[PBE+U] Fe4SiO7 (P3): calculated k-mesh bandgap (can be wider than the actual bandgap, values under 0.1 eV given as 0) = 1.73 eV